First-principles data

Crystal & Case & Functional & Remark & Ionization energy [eV] \\
\hline
Br6 Cu2 Mn1 & sheet & PBE & - & 6.03 \\
Al2 Ga1 In3 Se6 & sheet, +0.75% in-plane biaxial strain & PBE0@PBE & doubtful & 7.00 \\